{"formula": "Hf2N2O", "sg": "Cm", "case": "+4.5% shear strain between [010] and [100]", "xc": "PET-OMAD-S (machine-learned potential)", "strain energy per atom [meV per atom]": 10.25, "τ_shear [GPa]": 6.344}
{"formula": "CrMo2Hf3N6", "sg": "P3m1", "case": "-2% axial strain in the [11-20] direction", "xc": "SevenNet-l3i5 (machine-learned potential)", "remark": "not the ground state", "strain energy per atom [meV per atom]": 3.640, "uniaxial stress σ (positive in tension) [GPa]": -5.478}
{"formula": "hexagonal CuSe", "case": "+3% biaxial strain in (0001), no Poisson relaxation", "xc": "PET-MAD-S 1.6 (machine-learned potential)", "strain energy per atom [meV per atom]": 20.77, "average in-plane stress (σxx + σyy)/2 (tensile > 0) [GPa]": 5.142}
{"formula": "Sn2CdMgP4", "sg": "I-4", "case": "+3% isotropic strain within the (001) plane", "xc": "PET-OMat-S (machine-learned potential)", "strain energy per atom [meV per atom]": 10.02, "average in-plane stress (σxx + σyy)/2 (tensile > 0) [GPa]": 1.999}
{"formula": "CdZnS2", "sg": "P3m1", "case": "-1.2% uniaxial strain along [0001]", "xc": "LDA", "strain energy per atom [meV per atom]": 0.899, "uniaxial stress σ (positive in tension) [GPa]": -1.138}
{"formula": "TiSnBa2O6", "sg": "Amm2", "case": "+1.5% [001] uniaxial strain, lateral dimensions fixed", "xc": "rigid-ion Morse (force field)", "remark": "doubtful", "strain energy per atom [meV per atom]": 2.638, "uniaxial stress σ (positive in tension) [GPa]": 4.118}
{"formula": "Zn2SeTe", "sg": "P3m1", "case": "+3% axial strain in the [0001] direction", "xc": "LDA", "strain energy per atom [meV per atom]": 7.001, "uniaxial stress σ (positive in tension) [GPa]": 3.042}
{"formula": "Si2C3", "sg": "I-4m2", "case": "+2.4% axial strain in the [001] direction", "xc": "CHGNet 0.3.0 (machine-learned potential)", "strain energy per atom [meV per atom]": 2.870, "uniaxial stress σ (positive in tension) [GPa]": 4.247}